Q: What does PBEsol give for Co interstitial migration in monoclinic hafnium dioxide (path: the lowest for long-range travel along one line, charge +2) (remark: a change of spin could lower the barrier; a rival form or path lies close; the supercell may bias an open shell's anisotropy; not checked against measurements)?
A: The dE_m/dε for in-plane biaxial strain, (001) plane (ε > 0 in tension) is -77 meV/% and the dE_m/dε (uniaxial stress ∥ [100], tensile ε > 0) is -14 meV/%.

Task: estimate the DD-r2SCAN result for the Te–vacancy pair moving on the Si sublattice in 4H-carborundum (path: the lowest for long-range travel within one plane, charge +1) (remark: a rival form or path lies close; the supercell may bias an open shell's anisotropy; not checked against measurements).
Answer: dE_m/dε for in-plane biaxial strain, (001) plane (ε > 0 in tension) -352 meV/%, (∂E_m/∂ε)_min over orientations, uniaxial stress along [100], tension positive -217 meV/% and upper limit over orientations of the slope of hopping barrier versus tensile strain, uniaxial loading along [100] -18 meV/%

Task: estimate the PBEsol result for Cr interstitial migration in hafnium zirconate (HfZrO4) (Pc) (an ordered alloy, path: the lowest for long-range travel along one line, charge +3) (remark: a rival form or path lies close; the supercell may bias an open shell's anisotropy; not checked against measurements).
Answer: dE_m/dε for in-plane biaxial strain, (001) plane (ε > 0 in tension) 58 meV/% and dE_m/dε (uniaxial stress ∥ [100], tensile ε > 0) 37 meV/%

Q: What does HSE06 give for Pd migration by the interstitial mechanism in wurtzite GaN (P63mc) (path: the lowest for long-range travel within one plane, charge +2) (remark: a change of spin could lower the barrier; a rival form or path lies close; the supercell may bias an open shell's anisotropy; not checked against measurements)?
A: The dE_m/dε for in-plane biaxial strain, (001) plane (ε > 0 in tension) is -21 meV/%, the (∂E_m/∂ε)_min over orientations, uniaxial stress along [100], tension positive is -20 meV/% and the upper limit over orientations of the slope of hopping barrier versus tensile strain, uniaxial loading along [100] is 19 meV/%.

Task: estimate the PBEsol result for Ti interstitial migration in β-trisilicon tetranitride (path: the lowest for long-range travel along one line, charge +2) (remark: the supercell may bias an open shell's anisotropy; not checked against measurements).
Answer: dE_m/dε for in-plane biaxial strain, (001) plane (ε > 0 in tension) -38 meV/%, (∂E_m/∂ε)_min over orientations, uniaxial stress along [100], tension positive -82 meV/% and upper limit over orientations of the slope of hopping barrier versus tensile strain, uniaxial loading along [100] 46 meV/%

Q: What does HSE06 give for Mo interstitial migration in w-aluminium nitride (path: the lowest for long-range travel within one plane, charge +2) (remark: the supercell may bias an open shell's anisotropy; not checked against measurements)?
A: The dE_m/dε for in-plane biaxial strain, (001) plane (ε > 0 in tension) is 71 meV/%, the (∂E_m/∂ε)_min over orientations, uniaxial stress along [100], tension positive is -26 meV/% and the upper limit over orientations of the slope of hopping barrier versus tensile strain, uniaxial loading along [100] is 52 meV/%.